chlorine-passivated Si0.5Ge0.5(100)-2×1 surface with a single Cl bonded to every dimer atom, etch step (*Ge)(*Si)GeCl2 + Cl2(g) → (*Si)GeCl3 + *GeCl (Cl2 breaking the Ge-Ge back bond; once the site has reacted with 1 Cl2), at the Ge that starts bonded to Cl at 2.18, Cl at 2.27, Si at 2.44 and Ge at 2.52 Å, whose 2.52 Å bond breaks, 1.22 nm² cell
functional: r²SCAN+rVV10
remark: this method missed its lab check on barriers; a lower path may exist; includes the strain of a crowded layer; one random arrangement of the alloy
E(TS) − E(adsorbed reactants): 0.40 eV
ΔE‡ measured from the separated reactants: 0.34 eV
reverse barrier height: 2.27 eV
effective activation energy Ea,eff (greatest rise from any state to any later state): 0.40 eV

α-cristobalite SiO2(101) with 4.9 single silanols per nm², etch step (*NH)(*O)2SiF + H(g) → (*O)2SiHF + *NH• (H• breaking the Si-N back bond, from the Si side; NH in place of one of the site's O neighbours), 1.63 nm² cell
functional: ωB97M-V//r²SCAN+rVV10
remark: r2SCAN+rVV10 missed its lab check on barriers; semilocal DFT tends to lower or remove radicals' barriers; the saddle may be that of another motion
forward activation barrier starting from the adsorbed reactant: 1.66 eV
energy of the TS referenced to the separated reactants: 1.68 eV
max_(i<j) (Ej − Ei) along the reaction path: 1.68 eV

otherwise H-covered Si(001)-(2×1) with SB steps (nonrebonded), reaction H2O(g) → OH* + H* (dissociative adsorption) at two neighbouring atoms of a step's edge (bare Si and bare Si), surface supercell of 4.73 nm²
functional: HSE06-D3(BJ)//r²SCAN+rVV10
remark: r2SCAN+rVV10 missed its lab check on barriers; a lower path may exist; a spin crossing wasn't calculated
surface reaction barrier from the adsorbed reactant, E_act: 0.13 eV
apparent barrier referenced to separated reactants: -0.76 eV
activation energy of the reverse reaction: 2.03 eV

fluorinated (-111)-oriented slab of monoclinic HfO2 with 18.3 × 10¹⁴ fluorine atoms per cm², ligand transfer F* + AlCl3 → Cl* + AlFCl2, which hands Cl to a top Hf atom (originally bonded to 5 F and 3 O), cell area 1.31 nm²
functional: HSE06-D3(BJ)//r²SCAN+rVV10
remark: r2SCAN+rVV10 missed its lab check on barriers; no saddle was found; other bonds change too; the starting site has a lower form; the surface is metastable, as it has a lower form
forward activation barrier starting from the adsorbed reactant: 1.63 eV

β-Si3N4(0001) with 6.0 NH2 and 6.0 NH per nm², etch step (*N)2(*NH)Zr(NH2) + HCl(g) → (*N)2(*NH)ZrCl + NH3(g) (HCl replacing NH2; Zr in place of the reacting Si atom; the site also has a dative bond to *NH), 1.50 nm² cell
functional: r²SCAN+rVV10
remark: this method missed its lab check on barriers; a barrierless path may exist; a higher saddle may lie on the way; the saddle covers only a later part of the step; the saddle may be that of another motion
activation energy relative to the start of the reaction path: 0.37 eV
ΔE‡ measured from the separated reactants: -1.72 eV
effective activation energy Ea,eff (largest rise from any state to any subsequent state, desorption included): 0.57 eV

a-Al2O3, reaction Al-O + NH3 → Al-NH2 + H-O of one molecule with one Al-O bond, reaction at the bond whose TS lies lowest of those examined
functional: rev-vdW-DF2 on r²SCAN+rVV10 geometries
remark: barely checked against measurements; a learned potential made the glass; probably about 0.2 eV too low, to judge by coupled cluster on molecules; the search is unsure in glasses with a metal; the molecule may have easier ways to react
E_act with respect to the molecule's most favorable state next to the bond: 0.75 eV

clean silicon (001) surface with a 2×1 reconstruction, reaction GeH4(g) → GeH3* + H* (dissociative adsorption; GeH3 goes to the C atom and H to the Si atom) at the two atoms of one dimer (bare Si and bare C), surface supercell of 2.36 nm²
functional: rev-vdW-DF2//r²SCAN+rVV10
remark: r2SCAN+rVV10 missed its lab check on barriers
surface reaction barrier from the adsorbed reactant, E_act: 0.36 eV
apparent barrier referenced to separated reactants: -0.04 eV
activation energy of the reverse reaction: 1.84 eV
ΔE‡_overall, largest rise from any state to a subsequent one: 0.36 eV

adsorbate-free Cu(111), reaction MoCl4* → MoCl3* + Cl* (further dissociation; following MoCl5 → MoCl4* + Cl*; the grafted Mo is bonded to three Cu of the surface), surface supercell of 0.88 nm²
functional: r²SCAN+rVV10
remark: not checked against measurements; a lower path may exist; the saddle may be that of another motion
barrier height: 0.54 eV
activation energy of the reverse reaction: 0.00 eV